DFT results

r2SCAN+rVV10 gives the reaction B-N + NH3 → B-NH2 + H-N of one molecule with one B-N bond in amorphous SiBCN with 8 at.% H (Si28B24N54C8H10 model) (B bonded to 2 N and 1 C is attacked and N bonded to 2 B and 1 Si leaves, its back bonds at 102° and 112° to the one 1.48 Å bond chosen for a low TS) (remark: this method missed its lab check on reaction energies; the glass is a bond-switching model; other bonds change too; this glass's gap and easiest reactions may be those of defects; the molecule falls apart with next to no barrier) a reaction energy (from the free gas and the empty glass, negative if favourable) of -1.25 eV.

r2SCAN+rVV10 predicts that the reaction SiH3Cl → SiH3* + Cl* (opening one of the surface's Si-Si bonds) on Cl-capped silicon (100)-(2×1) surface, one Cl on each atom of the dimers (slab cell with a surface area of 1.18 nm²) (remark: not checked against measurements) has a reaction energy (from the separated reactants to the adsorbed products) of 1.60 eV.

optB88-vdW//rev-vdW-DF2 predicts that the elementary step *SiOC(CF3)(CHC(CF3)(O)) → *hfac + *Si over Rh(111) (hfac: hexafluoroacetylacetonate) (remark: not checked against measurements) has a reaction energy (each species adsorbed separately) of 0.31 eV.

RPBE//rev-vdW-DF2 predicts that the reaction cyclo[C(C)CHCHCHCH]* + O* → cyclo[C(C)CCHCHCH]* + OH* on Ru(0001) (remark: not checked against measurements) has a reaction energy (each species adsorbed separately) of 1.01 eV.

rev-vdW-DF2//r2SCAN+rVV10 predicts that the etch step (*Ge)2GeBr2 + HF(g) → (*Ge)GeBr2F + *GeH (HF breaking the Ge-Ge back bond; once the site has reacted with 1 Br2) on Br-Ge(100) surface (2×1, 1 Br on each dimer atom) (1.28 nm² slab model) (remark: not checked against measurements; a ligand bridges two atoms, which the equation doesn't show; includes the strain of a crowded layer; other bonds change too) has a reaction energy (from the separated reactants to the product) of 0.08 eV.

rev-vdW-DF2 gives the reaction cyclo[C(C)CHCHCHCH]* → CHCHCHC(C)CH* on Ni-terminated δ-Ni2Si(100) (axes b < a < c) (remark: not checked against measurements) a reaction energy (each species adsorbed separately) of 0.78 eV.

RPBE//r2SCAN+rVV10 gives the reaction SiMe3(NHSiMe3) → SiMe3* + NHSiMe3* (SiMe3(NHSiMe3) = hexamethyldisilazane) on bare TiN(100) surface (slab cell with a surface area of 1.16 nm²) (remark: not checked against measurements) a reaction energy (from the separated reactants to the adsorbed products) of 1.17 eV.

r2SCAN+rVV10 gives the reaction Si-N + HF → Si-F + H-N of one molecule with one Si-N bond in hydrogenated amorphous SiCN with 39 atomic percent hydrogen (simulated as Si36N22C28H54) (at one 1.79 Å bond selected for low product energy, attacked Si coordinated by 4 N, leaving N by 3 Si, Si–N–Si angles of 112° and 127° to the breaking bond) (remark: this method missed its lab check on reaction energies; the glass is a bond-switching model; the molecule splits at another bond first) a reaction energy (from the free gas and the empty glass, negative if favourable) of -2.25 eV.

r2SCAN+rVV10//rev-vdW-DF2 predicts that the reaction Ru(acac)(CO)2* → Ru(acac)(CO)* + CO* on Al-terminated RuAl(100) (acac: acetylacetonate) (remark: this method puts whole depositions too far uphill) has a reaction energy (each species adsorbed separately) of 0.92 eV.

HSE06-D3(BJ)//r2SCAN+rVV10 predicts that the reaction O-H* + O-Si(SiCl3)Cl2* → (O)2Si(SiCl3)Cl* + HCl (later ligand exchange; following O-H* + Si2Cl6 → O-Si(SiCl3)Cl2* + HCl; the grafted Si is bonded to one O and two OH of the surface; SiCl3 = trichlorosilyl) on hydroxylated α-Al2O3(0001) with 15.3 bridging OH/nm² (lateral cell area of 1.37 nm²) (remark: not checked against measurements; other bonds change too) has a reaction energy (to the separated products) of 0.99 eV.

RPBE//rev-vdW-DF2 predicts that the reaction NH3* + O* → NH2* + OH* on Si-terminated CoSi2(111) (remark: not checked against measurements) has a reaction energy (each species adsorbed separately) of -0.51 eV.

RPBE//rev-vdW-DF2 predicts that dissociation of adsorbed MoF6 into MoF5* and F* on Si-terminated t-MoSi2(112) (tetragonal) (remark: this method puts whole depositions too far uphill) has a reaction energy (each species adsorbed separately) of -0.88 eV.

rev-vdW-DF2 predicts that the reaction Ta(HI)N* → TaN* + HI* on N-terminated ε-TaN(10-11) (remark: this method puts whole depositions too far uphill) has a reaction energy (each species adsorbed separately) of -0.34 eV.

RPBE//rev-vdW-DF2 gives the reaction N2* → 2 N* on Ni/Si-terminated NiSi(010) (axes b < a < c) (remark: not checked against measurements) a reaction energy (each species adsorbed separately) of -1.23 eV.

r2SCAN+rVV10//rev-vdW-DF2 gives the ALD surface step TiCl2* + H* → TiCl* + HCl* on the Al-terminated γ-TiAl(110) slab (remark: this method puts whole depositions too far uphill; the energy of spin polarization is rev-vdW-DF2's; the slab's lower magnetic state isn't used) a reaction energy (each species adsorbed separately) of 2.65 eV.

r2SCAN+rVV10 gives the reaction Ru(tmm)(CO)3 → Ru(tmm)(CO)2* + CO (Ru(tmm)(CO)3 = tricarbonyl(trimethylenemethane)ruthenium) at a full inhibitor layer of butyltrihydroxysilane (bound by Si(nBu)(OH)3 → SiC4H11O3* + H*; 2.8 per nm²) on methylated amorphous SiO2 as a model for SiOCH, with 2.8 Si–CH3 nm⁻² and 1.4 OH nm⁻² (slab cell with a surface area of 1.45 nm²) (remark: not checked against measurements; a surface atom is drawn up, over an unknown barrier; one patch of a glass that a learned potential made; the slab may have a lower form) a reaction energy (from the separated reactants to the adsorbed products) of 1.33 eV and a reaction energy (from the separated reactants to the separated products) of 1.33 eV.